With r2SCAN+rVV10, we obtain for a supported Sb_3 cluster on bare GaAs(110) (most stable 3D or vertical isomer) a min. d(Sb–Sb), intracluster of 2.72 Å, a nearest-neighbor distance to a surface As atom of 2.59 Å, a Bader charge transfer from the cluster to the support (positive when the cluster loses electrons) of 0.07 e, a m_s of the cluster (Hirshfeld, net) of 0.8 μ_B and a cluster/support interaction energy with the isolated cluster kept at its adsorbed geometry (positive for attraction) of 2.86 eV.